Task: estimate the HSE06 result for a nitrogen–aluminum defect pair (NO–AlZr) in ordered Hf₀.₅Zr₀.₅O₂ (Pc) (polar orthorhombic phase, Hf and Zr in alternate (001) planes, charge +3, spin 1/2, on the O site with 1 Hf and 2 Zr at a mean 2.11 Å, about C1 symmetry, nucleus: Al with 4 O at 1.79 to 1.90 Å, 1 N at 1.94 Å, 1 Hf at 2.92 Å and 1 Zr at 2.92 Å, part of the defect, 1.94 Å from the atom with the most spin).
Answer: ²⁷Al C_Q 13.0 MHz, η_Q 0.75, spin density integrated over the atom's Voronoi cell 0.017 electrons, local s-channel spin population (PAW-sphere projection) 0.004 electrons, p contribution to the site's PAW-sphere spin magnetisation 0.008 electrons and atomic d spin population ρ_d (PAW sphere) 0.005 electrons

Task: estimate the ωB97M-V/C-PCM//B3LYP-D4 result for hydrolysis of the Ge–O bond of Ge(OH)₃-OSiH₃ (a cluster model of SiGe oxide) in aqueous solution (associative pathway in pure water, 6 extra explicit H2O) (remark: this method missed its lab check; in ωB97M-V/SMD it lies below a neighboring minimum, so is no barrier from that side).
Answer: activation free energy from the separated reactants to the first transition state (Ge–O bond formation) at 25 °C 21.3 kJ mol⁻¹ and relative Gibbs energy of TS2 (hydrogen transfer, 25 °C, separated reactants as zero) 31.8 kJ mol⁻¹

Q: What does PBEsol ΔSCF on HSE06 geometries give for an O atom (bonded to 1 Al at 1.76 Å, 1 Hf at 2.09 Å and 1 Zr at 2.12 Å; 5.1 Å from the defect's centre; 0.1 Å into the orthorhombic Hf0.5Zr0.5O2 from the interface) at interstitial O (charge 0; 4.1 Å into the amorphous Al2O3 from the interface) in a stack of orthorhombic Hf0.5Zr0.5O2(100) on amorphous Al2O3 (remark: atoms' shifts narrowly missed their lab check; one small model of the interface; the alloy is an ordered stand-in; a lower structure may be missing)?
A: The change in the same atom's O 1s binding energy on introducing the defect is 0.02 eV, the O 1s core-level shift in the initial-state approximation, with respect to the same atom in the absence of the defect is 0.00 eV and the contribution of final-state screening to the oxygen 1s XPS shift compared with the same atom without the defect is 0.02 eV.

Q: What does HSE06 on r²SCAN+rVV10 geometries give for polar orthorhombic (Pca21) HfO2 with N on 3.12% of the anion sites and H on 3.12% of the anion sites (stress-free, Hf32O60N2H2 cell, uniform polarization reversal through the tetragonal structure)?
A: The theoretical bandgap (at the transition state) is 5.77 eV.

Task: estimate the ωB97M-V/C-PCM//B3LYP-D4 result for HF attack on a SiF₃-OSiH₃ cluster representing SiO₂ with Si–O bond rupture in aqueous medium (4 added explicit waters, c(etchant) = 1 mol/L, along the associative path) (remark: this method missed its lab check).
Answer: effective activation Gibbs energy at 25 °C (maximum rise above the lowest preceding minimum, reactants included) 35.2 kJ mol⁻¹ and per-bond log10 TST rate (rate in s⁻¹) for 1 M etchant at T = 25 °C 6.6

Q: What does transition-state theory on r²SCAN+rVV10 give for one NO molecule in amorphous TiSi2O6 (at one cell's bottleneck, in a ring of 3 Ti, 3 Si and 6 O atoms, centred 2.16 Å from the nearest atom of the undisturbed glass, closest contact N to O 2.32 Å) (remark: not checked against measurements; a learned potential made the glass; the search can miss sites where the gas takes an electron or reacts; may hold only below about 10^5 Pa; uncertain by an order of magnitude or more; a real film may be far more permeable)?
A: The log10 P at 25 °C for that cell (dilute-gas permeability P in mol/(m·s·Pa)) is -28.1.

Q: What does r²SCAN give for O interstitial defect in the vicinity of the monoclinic HfO₂(001)/a-SiO₂ interface (5.1 Å into the monoclinic HfO2 from interface 2, bonded to 3 Hf + 1 O at charge +2, bonded to 3 Hf at charge -2) (remark: one site in one model; a metastable level in HSE06; the defect moves or rebonds away from this site; the same calculation in HSE06 missed its lab check)?
A: The defect level (+1/0) measured from the valence band edge of monoclinic HfO₂ is 0.19 eV, the defect level (0/-1) measured from the valence band edge of monoclinic HfO₂ is 1.13 eV and the defect level (-1/-2) measured from the valence band edge of monoclinic HfO₂ is 0.91 eV.

Task: estimate the HSE06 ΔSCF on r²SCAN+rVV10 geometries result for a C atom (in C5HF6O2; bonded to 3 F and C; one of 2 alike) of reacted hexafluoroacetylacetone (enol) (split into C5HF6O2 (on Hf) and H (on O)) on HfO₂(001) (monoclinic, aminated, 3.8 bridging NH₂ + 3.8 bridging OH per nm²) (θ = 0.95 nm⁻²) (remark: its lab check passed, but had no case like this; the surface is metastable, as it has a lower form; other products may be lower; less sure, as electrons probably drifted into a level that the hole pulls down).
Answer: binding energy E_b of the carbon 1s level with respect to the vacuum level of the surface without adsorbates (calibrated to one measured line) 297.11 eV

Q: What does RPBE give for Zn at the coincidence interface of Cu(111) with Ti(0001) (one solute atom per 0.66 nm², matched at 4:3 surface cells, rotated by 30°, Ti strained by -0.6% and -0.6%) (remark: the same calculation in r2SCAN missed its lab check; an idealized interface, with no sites tried inside the Ti; the conductor would break within itself first)?
A: The effect of solute on work of separation, per solute atom, Rice-Wang (positive = cohesion-enhancing, negative = embrittling), Ti-side fracture surface carrying the solute is -0.02 eV.

Task: estimate the r²SCAN-D4//ωB97X-D3(BJ) result for the reactant complex of the gas-phase abstraction W((CH3)3CN)2(N(CH3)2)2 + H → W(CH3C(CH2)(CH3)N)((CH3)3CN)(N(CH3)2)2 + H2 (spin multiplicity 2) (remark: not checked against measurements).
Answer: H(298 K) − ΣH(free reactants, 298 K) -57.5 kJ mol⁻¹

Task: estimate the rev-vdW-DF2 result for CF₂C(O)CC(CF₃)O_ads on rhodium (100).
Answer: net charge of the adsorbed species by Bader analysis -1.17 e, change in work function due to adsorption of one adsorbate per 1.82 nm² 0.33 eV and highest harmonic vibrational frequency of the adsorbate 1313 1/cm

Task: estimate the HISS result for a vacancy–sulfur defect pair (VO–SO) in monoclinic Ga₂O₃ (O sites: CN = 3 to Ga, d_avg = 1.91 Å, and CN = 3 to Ga, d_avg = 1.91 Å, M = 0 μB (q = +2), 1 μB (q = +1), metastable at q = +2) (remark: one charge is never the lowest (negative U); one vibration describes it poorly; such values missed their lab check).
Answer: S_HR in charge state +2, from the geometry of charge state +1 89, 1D effective phonon energy ħΩ, charge +2, +2/+1 CCD 15 meV and 1D effective phonon energy ħΩ, charge +1, +2/+1 CCD 23 meV

Task: estimate the r²SCAN result for Ga on Nb's site in NbN (P-6m2) (rich limits set by the pure elements or spontaneous vacancies, ignoring other compounds) (remark: not checked against measurements).
Answer: Ga impurity formation energy in the Nb-rich limit, referenced to bulk Ga 4.36 eV and Ga impurity formation energy in the N-rich limit, referenced to bulk Ga 1.70 eV

Q: What does binary-encounter-Bethe (BEB) theory on G0W0 levels//ωB97X-D3(BJ) give for gaseous AlMe2(CH2Ph) (name: (benzyl)dimethylaluminium) (remark: not checked against measurements)?
A: The electron-impact ionisation rate coefficient for Maxwellian electrons at kT = 2 eV is 9.9e-16 m³/s, the electron-impact ionisation rate coefficient for Maxwellian electrons at kT = 3 eV is 7e-15 m³/s, the electron-impact ionisation rate coefficient for Maxwellian electrons at kT = 5 eV is 4.1e-14 m³/s and the electron-impact ionisation rate coefficient for Maxwellian electrons at kT = 10 eV is 2e-13 m³/s.

Q: What does r²SCAN give for one nitrogen atom introduced into the amorphous TaC structure (in one cell, at the highest saddle of the easiest endless path, with nearby atoms C 1.46, Ta 1.93, Ta 1.96, Ta 2.46 Å away) (remark: a learned potential made the glass)?
A: The Bader effective charge of N is -1.45 e, the est. partial vol. of N is 9.0 Å³ and the displacement of the most displaced host atom (Ta) is 0.41 angstrom.

Task: estimate the r²SCAN+rVV10 result for CHF₃ adsorbed on bare bixbyite-structured Y₂O₃(111) (molecular adsorption, coverage 0.52 nm⁻²).
Answer: surface preparation energy (distortion to the adsorption geometry) 0.04 eV, adsorbate strain energy (distortion/interaction analysis) 0.06 eV, interaction energy of the strained adsorbate and surface in the distortion/interaction analysis -0.87 eV, nonlocal correlation contribution to the adsorption energy (dispersion) -0.20 eV, ΔZPE_ads 0.02 eV and highest harmonic wavenumber of the adsorbate 3067 1/cm

Q: What does r²SCAN on r²SCAN+rVV10 geometries give for the reaction Si-O + H2S → Si-SH + H-O of one molecule with one Si-O bond in F-doped silicon oxide (SiOF) with 7 at.% F (amorphous Si₃₆F₈O₆₈ model) (arithmetic mean across 3 typical bonds) (remark: the same calculation in r2SCAN+rVV10 missed its lab check on reaction energies; the glass is a bond-switching model; at some sites the attacked bond doesn't fully break)?
A: The reaction energy relative to the gas-phase molecule and the pristine glass (negative = exothermic) is 1.56 eV.

Task: estimate the rev-vdW-DF2 result for Ru(CH₂CHCHCH₂)(CO)₃ adsorbed on Ru(0001) with a precoverage of 7.5 NH nm⁻² (in-plane cell area 1.59 nm²) (remark: a ligand is bound by another atom than usual; the layer has a lower arrangement that the search missed).
Answer: net charge of the adsorbed species by Bader analysis -1.15 e, work function shift upon adsorption 0.56 eV and highest harmonic vibrational frequency of the adsorbate 3131 1/cm

Task: estimate the transition-state theory with Eckart tunneling on ωB97M-V//ωB97X-D3(BJ) result for the VCl₃ + HCl abstraction channel of the gas-phase H + VCl₄ reaction (remark: not checked against measurements).
Answer: log10(k_∞/k_coll) at 100 °C -3.3, log10(k_∞/k_coll) at 200 °C -2.8, log10(k_∞/k_coll) at 300 °C -2.5 and log10(k_∞/k_coll) at 400 °C -2.3

Q: What does r²SCAN on r²SCAN+rVV10 geometries give for a free-standing (101) film of 8 cation layers cut from polar orthorhombic (Pca21) ZrO2 (polar axis c, with 1 × (OH⁻ added on the positive face and H⁺ added on the negative face) per 37 Å² cell) (remark: not checked against measurements; the bare film is only metastable)?
A: The adsorption energy ΔE_ads of H₂O on the bare slab, normalized per pair of surface charges added (negative if stabilizing) is -3.243 eV.

Q: What does PBE0-D3(BJ)/SMD//B3LYP-D4 give for the aqueous cleavage of the Si-Si bond of Si(OH)3-SiH(SiH3)2 (a cluster model of silicon) by HF (3 further explicit waters, etchant at 1 mol/L, associative path) (remark: this method missed its lab check)?
A: The ΔG of the reactant complex vs. separated reactants (25 °C) is 14.5 kJ mol⁻¹, the activation free energy from the separated reactants to the first transition state (Si–F bond formation) at 25 °C is 52.8 kJ mol⁻¹, the G_rel of the 1st intermediate (adduct, T = 25 °C, referenced to separated reactants) is 36.3 kJ mol⁻¹, the ΔG_TS2 (Si-Si breaking, T = 25 °C, relative to the free reactants) is 60.7 kJ mol⁻¹, the relative free energy of the bond-cleaved second intermediate bearing a new group on its center (25 °C, sum of isolated reactants set to zero) is 37.2 kJ mol⁻¹ and the Gibbs free energy change from the separated reactants to the product complex at 25 °C is -85.0 kJ mol⁻¹.

Q: What does LAK on r²SCAN geometries give for an O atom (bonded to 4 In; 3.19 Å from the defect) at an O vacancy with one H 3.7 Å away (charge -1; as H on metal; the missing O was bonded to 3 In; the metals nearest to the vacant site are In at 1.9 Å, In at 2.0 Å, In at 2.4 Å, In at 2.7 Å and Zn at 4.0 Å) in amorphous In-Zn oxide (In:Zn = 5:1) (remark: such values missed their lab check; a learned potential made the glass; the structure isn't a minimum in HSE06; it may ionize in a larger cell; metals trap two of the electrons, and in HSE06 such forms are almost never as stable as charge +1; the sign means little, as η is near 1)?
A: The ¹⁷O quadrupolar coupling constant C_Q is -2.07 MHz.

Q: What does PBEsol on r²SCAN geometries give for substitutional Bi on the Ti site in amorphous TiSi (unweighted average over sites) (remark: not checked against measurements; a learned potential made the glass)?
A: The E_f of the substitutional defect relative to bulk Bi and bulk Ti is 2.71 eV.

Task: estimate the HSE06 on r²SCAN geometries result for an O atom (bonded to 1 Ga and 3 Zn; 2.88 Å from the defect) at interstitial H (charge -1; as a hydroxyl; nearest metals Ga at 2.3 Å, Zn at 2.4 Å, Zn at 2.6 Å, Zn at 2.7 Å and Zn at 3.0 Å) in amorphous Ga-Zn oxide (Ga:Zn = 1:2) (remark: such values missed their lab check; a learned potential made the glass; metals trap two of the electrons, and in HSE06 such forms are almost never as stable as charge +1; includes a lasting rearrangement of the glass).
Answer: ¹⁷O quadrupolar coupling constant C_Q -3.04 MHz